{"compound": "orthorhombic FrAlHBr3", "space_group": "Pnma", "method": "r2SCAN+rVV10", "theoretical bandgap energy [eV]": 5.70}